[vdW-DF2] KPtRbTe2 (100) in Imm2, 10.0 Å slab (remark: doubtful): work function Φ = 3.30 eV
[HSE06] La6Ag5Al in Cmmm, (100) surface, 7.9 Å film: work function Φ = 3.01 eV
[vdW-DF3-opt1] LaAl2C2 in P-3m1, (10-11) surface, 8.2 Å film (remark: doubtful): work function Φ = 2.71 eV
[r²SCAN+SOC] NbWMo3 in I4mm, (110) surface, 4.5 Å film: work function Φ = 4.44 eV